DFT results

r²SCAN predicts that an O atom (bonded to 2 In, 1 Ga and 1 Zn; 3.45 Å from the defect) at interstitial H (charge +1; as a hydroxyl; nearest metals In at 2.7 Å, In at 2.7 Å, Ga at 2.9 Å, In at 3.6 Å and Ga at 4.0 Å) in reduced-density amorphous InGaZnO$_4$ (ρ = 5.53 g cm⁻³) (remark: such values missed their lab check; a learned potential made the glass) has a quadrupole coupling C_Q of ¹⁷O of -3.20 MHz and a field-gradient asymmetry η of 0.06.

r2SCAN-D4/SMD//B3LYP-D4 gives HF-mediated Si–N bond cleavage in the Si(NH$_2$)$_2$(OH)-NH$_2$ cluster model of SiN_x in water (3 further explicit waters, etchant at 1 mol/L, associative path) (remark: this method missed its lab check; the change with temperature is unreliable; ωB97M-V's Si-N barriers are far below those from measured etch rates) a log10 of the Eyring rate per bond in s⁻¹ (80 °C, 1 mol/L of etchant) of 9.3.